Calculated properties

* Ba2SrGa2Sn2 [Immm]: r²SCAN Sn 5s orbital occupancy per atom 1.5, E_F-referenced center of mass of the occupied Sn 5s partial DOS -7.24 eV, Sn 5p orbital occupancy per atom 3.6, E_F-referenced center of mass of the occupied Sn 5p partial DOS -1.90 eV